Calculated properties

Within HSE12s, ordered In0.25Al0.75P0.25Sb0.75 (R3m, #160) is found to have a volume of 28.3 Å³ per atom.